Computed values

At the perturbation theory (r²SCAN) level, Mg5SeS4 in I4/m (temperature: 600, bands: hse06, carriers: electrons, doping: 19) shows a clamped-ion permittivity ε∞ used for AMSET transport calculations of 5.1.
According to r2SCAN meta-GGA, orthorhombic Nd₂Ni₂Rh in No. 64 has an E_form of -0.4 eV atom⁻¹.
According to HSE06 with independent particles, In2Te2Se in Cc has an electronic dielectric constant ε∞ (HSE06, IPA) of 7.61 and a HSE06 absorption coefficient at 248 nm of 101.23 per μm.
According to r2SCAN meta-GGA, rhombohedral Sr₂Rh₃Sb in No. 166 has a bulk modulus of 104 GPa.
According to r2SCAN meta-GGA, monoclinic Zn₂MoO₄(SO₃) in No. 4 has a bulk modulus of 58 GPa.
According to an index that was given by hand, tetragonal NaIr₂GaAs in No. 129 (gap: HSE06) (remark: with an index that was given by hand) has a mask ΔBF between two pitches of 10.0 nm, a thickness giving an optical density (OD) of 3 at a wavelength of 193 nm of 68 nm, a dense-line contrast of the mask of 99.8 %, a n_film(193 nm) of 4.60 and a film k at 193 nm of 1.39.
According to DD-r²SCANH with spin-orbit coupling, monoclinic lutetium hafnate (Lu₂Hf₂O₇) in No. 12 has a calculated E_gap of 7.1 eV.
According to HSE06 hybrid DFT, trigonal Ba₄Nb₂O₉ in No. 150 has a calculated direct band gap of 5.33 eV, a calculated Eg (with SOC) of 5.25 eV, a calculated density of 5.66 g/cc and a decomposition energy (negative if stable) of -43 meV atom⁻¹.
According to r2SCAN meta-GGA, the (102) surface of Mo2BeB in Amm2 has a γ_surf of 3.5 J m⁻².
According to r²SCAN+rVV10, orthorhombic BaAg₃In₃ in No. 59 has a highest Γ-point phonon frequency without LO–TO splitting of 155 cm^-1, a lowest optical phonon frequency of 32 cm^-1 and an in-phase vibration frequency of Ba and its periodic replicas of 84.8 cm^-1.
At the PBE0 level, La2SiO5 in P21/c shows a calculated E_gap of 7.0 eV. In the lab, it shows an optical gap of 4.94 eV (undoped, indirect-allowed Tauc plot, diffuse reflectance).
According to r2SCAN meta-GGA, cubic Sc₃ZrN₄ in No. 221 has an atomic volume of 12 A^3/atom.
According to r2SCAN meta-GGA, trigonal GaGeO₃ in No. 162 has an atomic volume of 13 A^3/atom.
According to r²SCAN+rVV10, tetragonal LiCuAl₂Te₄ in No. 82 has a net spin moment of 0.0 μ_B/atom.
According to r2SCAN meta-GGA, Zr2InC MAX phase in P63/mmc has an atomic volume of 18 A^3/atom.
According to Boltzmann equation in PBEsol, tetragonal ordered HgGe₀.₅Si₀.₅P₂ in No. 82 (temperature: 300) has a directionally averaged lattice thermal conductivity κl at 300 K from the phonon BTE with PBEsol force constants of 3.07 W/(m K), a smallest principal value of the PBEsol BTE lattice thermal conductivity tensor at 300 K of 2.65 W/(m K), a lattice thermal conductivity anisotropy κ_max/κ_min at 300 K (PBEsol, BTE) of 1.23, an average phonon linewidth-to-frequency ratio at 300 K from the Boltzmann transport equation with PBEsol of 1.06 % and an interband tunnelling share of κ_lat at 300 K (Boltzmann equation, PBEsol functional) of 1.77 %.
According to r2SCAN meta-GGA, orthorhombic Re₃Fe₁₃ in No. 38 has a bulk modulus of 218 GPa.
According to Boltzmann equation in PET-MAD, on a structure that the potential relaxed and DFT didn't, MgRh2O4 in Fd-3m (temperature: 300) has a fractional contribution of the wave-like channel to κph at T = 300 K from the BTE using a machine-learning potential (MLP) of 1.02 %, a four-phonon scattering rate normalized to the total rate for heat-carrying phonons at 300 K (BTE with MLP force constants) of 2.7 %, a κ-weighted median phonon MFP (MLIP, BTE, 300 K) of 178.6 nm, an aa component of the lattice thermal conductivity tensor at 300 K (phonon Boltzmann equation, ML interatomic potential) of 52.58 W/(m K), a lattice thermal conductivity along the b axis at 300 K from the Boltzmann transport equation with a machine-learning potential of 52.58 W/(m K) and a MLIP-based BTE lattice thermal conductivity along c at 300 K of 52.58 W/(m K).
According to Boltzmann equation in r²SCAN, La2Sn2O7 in Fd-3m has a relative coherence contribution to the lattice thermal conductivity at 300 K (BTE, r2SCAN) of 6.00 %, a κL,max/κL,min at 300 K (r2SCAN, BTE) of 1.00, a minimum over directions of the lattice thermal conductivity κl at 300 K from r2SCAN Boltzmann transport of 7.32 W/(m K), an average phonon linewidth-to-frequency ratio at 300 K from the Boltzmann transport equation with r2SCAN of 2.10 %, a Tr(κL)/3 at 300 K from DFT (r2SCAN) and the Boltzmann transport equation of 7.32 W/(m K) and an average lattice thermal conductivity at 300 K for a grain size of 20 nm (r2SCAN) of 2.36 W/(m K).
At the r2SCAN meta-GGA level, α-ThSi2-type lanthanum digermanide shows an atomic volume of 24 A^3/atom.
According to r2SCAN meta-GGA, rhombohedral Cs₄Tl₂O in No. 166 (remark: the magnetic order is undecided) has a max. atomic moment of 0.09 Bohr magnetons, a volume magnetization μ0M of 0.03 T and a magnitude of the spin polarization at the Fermi level of 89 %.
According to r2SCAN meta-GGA, monoclinic Y₄HfN₅ in No. 12 has a net spin moment of 0.0 μ_B/atom.
According to r²SCAN+rVV10, orthorhombic Cu₃SbSe₃ in No. 19 has a bulk modulus of 43 GPa.
According to r²SCAN+U+rVV10, triclinic MoBr₂Cl₃ in No. 2 has a calculated density of 3.76 g/cc and a decomposition energy (negative if stable) of 141 meV atom⁻¹.